## Si (Fd-3m), ordered substitutional alloy with As occupying 1/8 of the Si sites, neutral Si7As supercell, space group P-43m, (111)[11-2] shear, all other stress components relaxed
RPBE results
true shear stress (at 21% shear strain): 3.87 GPa
true shear stress (at 24.5% shear strain): 4.62 GPa
true shear stress (at 28% shear strain): 5.37 GPa
true shear stress (at 31.5% shear strain): 6.01 GPa
true shear stress (at 35% shear strain): 6.34 GPa
true shear stress (at 38.5% shear strain): 6.26 GPa